With LDA, we obtain for CsO₃Cl [R3m] (at the lattice parameters of RbO₃Cl) a Voigt–Reuss–Hill shear modulus of 20.91 GPa, a Young's modulus (Voigt–Reuss–Hill average) of 55.01 GPa, a c11 of 95.69 GPa, a c12 of 45.29 GPa and a c13 of 32.86 GPa. Calculations on Rb₂ZnPtCl₆ [P-3m1] with HSE06 (remark: doubtful: a missing or small moment may come from starting with too little spin, or none) yield a calculated E_gap of 0.00 eV. With CHGNet 0.3.0 (machine-learned potential), we obtain for Co2Al13Cd [Amm2] (+1% biaxial strain in the (001) plane) (remark: doubtful: it relaxed to a cell whose proportions differ from the given one's by over 8%) a volume per atom of 17.0 Å3/atom. With PBE, we obtain for Fe2CoCu [P2/m] (on the lattice of Fe2CoPd) a mean nearest-neighbour distance of 2.612 Å and a ⟨d⟩ from the Cu site to its 12 NNs of 2.618 Å. With PET-MAD-S 1.6 (machine-learned potential), we obtain for LiCuIBr [P3m1] (remark: without LO-TO splitting) a highest phonon wavenumber at q = 0 (without LO–TO splitting) of 292 cm⁻¹. Calculations on cubic perovskite CsPbF₃ ((001) biaxial strain, ε = +1.5%) with LDA yield a strain energy Es of 3.944 meV atom⁻¹ and an average in-plane normal stress (+ tensile, − compressive) of 1.893 GPa. Calculations on ordered Mg₀.₅Hg₀.₅Se [P-4m2] with PBE yield a mass density of 5.526 g/cm3, a mean nearest-neighbour distance of 2.628 Å, a unit-cell parameter a of 4.360 Å, a cell parameter along the c axis of 6.050 Å and a ⟨d⟩ from the Mg site to its 4 NNs of 2.601 Å. Calculations on InAlN2 [P3m1] (+0.5% biaxial strain in the (0001) plane) with PBE yield a volume per atom of 13.3 Å3/atom.